LaPtN (space group P42/mmc); HSE06; calculated band gap: 0.0 eV
ordered In₀.₁₂₅Ga₀.₃₇₅Al₀.₅As (space group R3m); PET-OMat-S (machine-learned potential); C44: 32.57 GPa; VRH Poisson's ratio: 0.250; empirical Vickers hardness estimate: 5.538 GPa; aggregate compressional wave velocity V_P: 5.005 km/s; polycrystalline transverse sound velocity: 2.889 km/s; Θ_D (elastic): 329.4 K